Crystal  Case  Method  Remark  Result
otherwise H-passivated Si(001) 2×1 strained −3.0% in plane  reaction Cl* + H* → HCl(g) (recombinative desorption) at the two atoms of one dimer (Si-Cl and Si-H), slab model with a 2.22 nm² lateral cell  HSE06-D3(BJ)//r2SCAN+rVV10  not checked against measurements  reaction energy (to the separated products) 3.02 eV; reaction energy (to the adsorbed products, before desorption) 2.68 eV; desorption energy of the gaseous product 0.34 eV
Ta(NH3)Br2* → Ta(HBr)(NH2)Br* on the N-terminated ε-TaN(10-11) surface  -  optB88-vdW//rev-vdW-DF2  this method puts whole depositions too far uphill  reaction energy (each species adsorbed separately) 1.29 eV
breakdown of CNH already adsorbed on rhodium (111) into NH* and adsorbed C  -  RPBE//rev-vdW-DF2  not checked against measurements  reaction energy (each species adsorbed separately) -0.06 eV
surface reaction between Al(CH3)2* and MoCl5* giving Al(CH3)2Cl* and MoCl4* on molybdenum (111)  -  rev-vdW-DF2  this method puts whole depositions too far uphill  reaction energy (each species adsorbed separately) -0.56 eV
the reaction Al(CH3CH(CH3)O)I2* → Al(CH3CH(CH3)O)I* + I* on Al-terminated γ-TiAl(110)  -  optB88-vdW//rev-vdW-DF2  this method puts whole depositions too far uphill  reaction energy (each species adsorbed separately) 0.17 eV
Ir–CH2CHCH2 bond cleavage in adsorbed Ir(CH2CHCH2), giving Ir* + CH2CHCH2*, on Ir(111)  -  optB88-vdW//rev-vdW-DF2  this method puts whole depositions too far uphill  reaction energy (each species adsorbed separately) 0.57 eV
reaction CH3CH(O)CH2NCH(a) → CH3CH(O)CH2NC(a) + H(a) on δ-Ni2Si(100), Ni termination, b < a < c axis convention  -  optB88-vdW//rev-vdW-DF2  not checked against measurements  reaction energy (each species adsorbed separately) 0.34 eV
PSG with a 1:8 P:Si atomic ratio (modeled as Si32P4O74)  reaction P=O + HF → P(F)-OH of one molecule with one P=O bond, at one 1.45 Å bond picked for a low product, with the attacked P bonded to 4 O, and the double bond's O to 1 P  PBE0-D3(BJ) on r2SCAN+rVV10 geometries  the same calculation in r2SCAN+rVV10 missed its lab check on reaction energies; the glass is a bond-switching model  reaction energy (from the free gas and the empty glass, negative if favourable) -0.34 eV
a-HfO2 with 6.7 OH groups per nm² after chemisorption of Ru(DMBD)(CO)3 as Ru(DMBD)(CO)2* with loss of CO  reaction Ru(dmbd)(CO)2* + H2 → RuH(CO)2(dmbd·H)* (and then RuC8H12O2 leaves to the gas), 1.19 nm² of surface per supercell  optB88-vdW//r2SCAN+rVV10  not checked against measurements; one patch of a glass that a learned potential made; the precursor's own reaction is doubtful  reaction energy (from the separated reactants to the adsorbed products, with the surface annealed) -0.39 eV; reaction energy (from the separated reactants to the separated products, with the surface annealed) 0.63 eV; desorption energy of the gaseous product 1.02 eV
borophosphosilicate glass with a 3:2:14 molar ratio of boron to phosphorus to silicon (model composition Si28B6P4O75)  reaction P-O + H2 → P-H + H-O of one molecule with one P-O bond, at a representative 1.56 Å P–O bond, attacked P coordinated by 4 O, leaving O by 1 P and 1 Si, P–O–Si angle 147°  r2SCAN+rVV10  this method missed its lab check on reaction energies; the glass is a bond-switching model  reaction energy (from the free gas and the empty glass, negative if favourable) 0.18 eV
the reaction CH3O* → HCHO* + H* on Mo/Si-terminated tetragonal MoSi2(110)  -  r2SCAN+rVV10//rev-vdW-DF2  not checked against measurements  reaction energy (each species adsorbed separately) -0.12 eV
TiN(111), with a full layer of O in the places of the next N, and H on one O in three  reaction O-H* + SiMe3(NMe2) → O-SiMe3* + HNMe2 (SiMe3(NMe2) = (dimethylamino)trimethylsilane), 0.93 nm² cell  r2SCAN+rVV10  not checked against measurements  reaction energy (from the separated reactants to the adsorbed products) -0.96 eV; reaction energy (from the separated reactants to the separated products) -0.77 eV; desorption energy of the gaseous product 0.19 eV
compacted amorphous SiO2  reaction Si-O + HF → Si-F + H-O of one molecule with one Si-O bond, one typical bond, r = 1.62 Å, θ(Si–O–Si) = 139°, nearest neighbors of attacked Si: 4 O, of leaving O: 2 Si  PBE0-D3(BJ) on r2SCAN+rVV10 geometries  the same calculation in r2SCAN+rVV10 missed its lab check on reaction energies; the glass is a bond-switching model; the attacked bond doesn't fully break  reaction energy (from the free gas and the empty glass, negative if favourable) 0.78 eV
clean (111) facet of Cu  reaction Hf(NMe2)4 → Hf(NMe2)3* + NMe2* (Hf(NMe2)4 = tetrakis(dimethylamido)hafnium) at a full inhibitor layer of 2,2,6,6-tetramethyl-3,5-heptanedione (enol) (bound by Hthd → C11H19O2* + ½ H2; 1.3 per nm²), 1.48 nm² of surface per supercell  rev-vdW-DF2//r2SCAN+rVV10  not checked against measurements; the inhibitors move aside, over an unknown barrier  reaction energy (from the separated reactants to the adsorbed products) 0.89 eV
NH2NH* → NH2* + NH* on Ru(0001)  -  optB88-vdW//rev-vdW-DF2  not checked against measurements  reaction energy (each species adsorbed separately) -1.61 eV
the reaction Ir(cyclo[CH2CH2CHCHCH2CHCHCH])(EtCp)* → Ir(EtCp)* + cyclo[CH2CH2CHCHCH2CHCHCH]* on Al/Ir-terminated IrAl(110)  -  r2SCAN+rVV10//rev-vdW-DF2  this method puts whole depositions too far uphill  reaction energy (each species adsorbed separately) -0.41 eV
La2Si2O7 (amorphous)  reaction Si-O + H2O → Si-OH + H-O of one molecule with one Si-O bond, one site chosen for a low-lying TS, bond length 1.61 Å, attacked Si neighbors: 4 O, leaving O neighbors: 1 Si + 2 La, angles to the bond: 115°, 144°  rev-vdW-DF2 on r2SCAN+rVV10 geometries  the same calculation in r2SCAN+rVV10 missed its lab check on reaction energies; a learned potential made the glass; other bonds change too; the search is unsure in glasses with a metal; the attacked bond doesn't fully break  reaction energy (from the free gas and the empty glass, negative if favourable) -0.02 eV
otherwise clean Si0.75Ge0.25(001)-(2×1) coherently strained to Si (−1.0% strain)  reaction Cl* + H* → HCl(g) (recombinative desorption) at the two atoms of one dimer (Si-Cl and Si-H), slab model with a 2.36 nm² lateral cell  rev-vdW-DF2//r2SCAN+rVV10  not checked against measurements; one random arrangement of the alloy  reaction energy (to the separated products) 2.58 eV
conversion of adsorbed W(OH)F4 and adsorbed hydrogen into adsorbed WF4 and adsorbed H2O on W(110)  -  r2SCAN+rVV10//rev-vdW-DF2  this method puts whole depositions too far uphill  reaction energy (each species adsorbed separately) 0.95 eV
otherwise H-terminated GaN(0001) with one Sc atom substituted at the nearest equivalent top-layer site not bonded to the reaction site  reaction CH3* + H* → CH4(g) (recombinative desorption) at two neighbouring top atoms (Ga-CH3 and Ga-H), 75% H coverage of the top-layer atoms, lateral cell area 1.05 nm²  HSE06-D3(BJ)//r2SCAN+rVV10  not checked against measurements; the surface rearranged as it relaxed  reaction energy (to the separated products) 3.22 eV; reaction energy (to the adsorbed products, before desorption) 3.00 eV; desorption energy of the gaseous product 0.21 eV
the reaction C2H2* → CHC* + H* on Si-terminated Mo5Si3(110)  -  rev-vdW-DF2  not checked against measurements  reaction energy (each species adsorbed separately) 0.45 eV
the reaction SiHCl2* → SiCl2* + H* on Si-terminated Mo3Si(110)  -  rev-vdW-DF2  not checked against measurements  reaction energy (each species adsorbed separately) 0.18 eV
clean Ge(001)-(2×1) apart from the reaction site  reaction Cl* + H* → HCl(g) (recombinative desorption) at neighbouring atoms of two dimers in one row (Ge-Cl and Si-H), slab model with a 2.56 nm² lateral cell  RPBE//r2SCAN+rVV10  not checked against measurements  reaction energy (to the separated products) 1.51 eV
SiF4* → SiF3* + F* on the Si-terminated C54-TiSi2(111) surface  -  r2SCAN+rVV10//rev-vdW-DF2  not checked against measurements  reaction energy (each species adsorbed separately) -0.01 eV